Calculated properties

Task: estimate the r²SCAN result for GdRb₄Cs₃O₅ (space group P1) (remark: the magnetic order is undecided).
Answer: magnetic moment 0.54 μB per atom

Task: estimate the r²SCAN result for AuIr₃Rh₆ (space group P4/mmm).
Answer: magnetic moment 0.00 μB per atom

Q: What does r²SCAN give for NiBaAs (space group Cmce)?
A: The magnetic moment is 0.00 μB per atom.

Q: What does r²SCAN give for BiPbKF₆ (space group Cmcm)?
A: The magnetic moment is 0.00 μB per atom.

Task: estimate the r²SCAN result for RhZnGa (space group Pnma).
Answer: magnetic moment 0.00 μB per atom

Task: estimate the r²SCAN result for TaNa₃I₂F₆ (space group P3̄).
Answer: magnetic moment 0.00 μB per atom

Task: estimate the r²SCAN result for BaThRu4B4 (space group F222).
Answer: magnetic moment 0.00 μB per atom

Q: What does PBE give for LaAlGe (space group I41md)?
A: The magnetic moment is 0.00 μB per atom.

Task: estimate the r²SCAN result for HfOS (space group P213).
Answer: magnetic moment 0.00 μB per atom

Task: estimate the r²SCAN result for Ga₂In₂ZnO₇ (space group P6₃/mmc).
Answer: magnetic moment 0.00 μB per atom

Q: What does PBE give for ThSi2 (space group I41/amd)?
A: The magnetic moment is 0.00 μB per atom.

Task: estimate the PBE result for NiLaAs (space group P6̄m2).
Answer: magnetic moment 0.00 μB per atom

Q: What does r2SCAN+rVV10 give for Rh₃ThSi₂ (space group P6/mmm)?
A: The magnetic moment is 0.04 μB per atom.

Task: estimate the r²SCAN result for Ir₂GdP (space group P6₂22) (remark: the magnetic order is undecided).
Answer: magnetic moment 1.76 μB per atom

Task: estimate the PBE result for Sn₃Ca (space group Pm3̄m).
Answer: magnetic moment 0.00 μB per atom

Task: estimate the r2SCAN+rVV10 result for Sn₂NaO₂F₅ (space group C2/m).
Answer: magnetic moment 0.00 μB per atom